DFT results

1. TaSeTe (P3m1, #156), two-dimensional (2D) nanosheet, 1L nanosheet: HISS electronic density of states near the Fermi level (within about 0.2 eV) 0.579 states/eV per atom
2. (100)-oriented Mg7Zn2Al2 surface (C2/m, #12), 10.6 Å thin film: HSE06 electronic density of states near the Fermi level (within about 0.2 eV) 0.307 states/eV per atom
3. (110)-oriented HfTi2AlN surface (Cmcm, #63), 11.9 Å thin film: r²SCAN electronic density of states near the Fermi level (within about 0.2 eV) 0.755 states/eV per atom
4. ThCr2Si2-type BaRu2As2 (I4/mmm, #139): r²SCAN electronic density of states near the Fermi level (within about 0.2 eV) 0.342 states/eV per atom